Calculated properties

CaNi₂P₂ (calcium nickel phosphide) (space group I4/mmm, No. 139)
functional: r2SCAN+rVV10
crystallographic density Dx: 5.22 g/cm^3
cohesive energy: 4.77 eV per atom
Fermi-level density of states: 0.40 per eV per atom

CuFe2O2F4 (space group P42/mnm)
functional: r²SCAN
ΔHf: -1.99 eV per atom

Li2GeO3 (space group C2/c)
functional: LDA
total magnetic moment per atom: 0.00 μB per atom

cesium chromium trichloride (CsCrCl₃) (space group Cc, No. 9)
functional: PBE, unrelaxed
average altermagnetic spin splitting (PBE): 0.020 eV
max. AM spin splitting (DFT-PBE): 0.17 eV
largest PBE site magnetic moment: 3.37 μ_B